Calculations on the reaction Co(Cp)* → Co* + (Cp)* on Co/Si-terminated CoSi2(110) with rev-vdW-DF2 yield a Co-C distance in the transition state (breaking bond) of 2.67 Å, a magnitude of the transition state's imaginary frequency (rigid slab) of 40 cm-1, a net Bader charge on the adsorbate in the transition state of -0.50 e and a zero-point correction to the forward barrier of -0.04 eV.